First-principles data

| formula | space group | case | theory | result |
|---|---|---|---|---|
| In2S3 | Imm2 | +1% uniaxial strain along [100] | SevenNet-l3i5 (machine-learned potential) | E_strained − E_unstrained 0.448 meV per atom; applied uniaxial stress (σ > 0 for tension) 0.508 GPa |
| CSiTi₂ MAX phase | - | +0.5% isotropic strain within the (0001) plane | optB86b-vdW | E_strained − E_unstrained 0.604 meV per atom; mean in-plane stress σ∥ (positive = tensile) 1.582 GPa |
| ordered In₀.₅Ga₀.₅S₀.₅Se₀.₅ | P3m1, trigonal | +1.5% isotropic strain within the (0001) plane | DFT-LDA | E_strained − E_unstrained 2.901 meV per atom; mean in-plane stress σ∥ (positive = tensile) 1.319 GPa |
| ordered Sc₀.₇₅Al₀.₂₅N | I4/mmm, tetragonal | +1% isotropic strain within the (001) plane | SevenNet-l3i5 (machine-learned potential) | E_strained − E_unstrained 2.604 meV per atom; mean in-plane stress σ∥ (positive = tensile) 3.753 GPa |
| AsCdSbSr₂ | Cmc2₁, orthorhombic | under biaxial strain of +1.5% in the (010) plane, other dimensions fixed | DFT (r2SCAN) | E_strained − E_unstrained 4.281 meV per atom; mean in-plane stress σ∥ (positive = tensile) 1.401 GPa |
| wurtzite BP | P63mc | +0.5% biaxial strain in the (10-10) plane | DFT (PBEsol) | E_strained − E_unstrained 0.792 meV per atom; mean in-plane stress σ∥ (positive = tensile) 2.237 GPa |
| high-pressure clinoenstatite (MgO₃Si) | C2/c, monoclinic | -2.25% isotropic strain within the (001) plane | DFT (r2SCAN) | E_strained − E_unstrained 8.277 meV per atom; mean in-plane stress σ∥ (positive = tensile) -6.180 GPa |
| Hf2CN4 | P-3m1 | -1% uniaxial strain along [0001] | DFT-LDA | E_strained − E_unstrained 1.104 meV per atom; applied uniaxial stress (σ > 0 for tension) -2.828 GPa |
| La₂MgO₆Sn | R3̄, rhombohedral | under uniaxial strain of +0.8% in the [0001] direction | DFT (PBEsol) | E_strained − E_unstrained 0.504 meV per atom; applied uniaxial stress (σ > 0 for tension) 1.575 GPa |
| CSi₅ | I4̄m2, tetragonal | +0.75% isotropic strain within the (001) plane | MEAM (force field) | E_strained − E_unstrained 1.065 meV per atom; mean in-plane stress σ∥ (positive = tensile) 1.353 GPa |
| ordered In₀.₅Al₀.₅P₀.₅As₀.₅ | P3m1, trigonal | under uniaxial strain of -1.5% in the [11̄00] direction | PET-OMat-S (machine-learned potential) | E_strained − E_unstrained 1.623 meV per atom; applied uniaxial stress (σ > 0 for tension) -1.373 GPa |
| 4H-CSi | - | -1.5% isotropic strain within the (101̄0) plane | EDIP (force field) | E_strained − E_unstrained 7.289 meV per atom; mean in-plane stress σ∥ (positive = tensile) -7.628 GPa |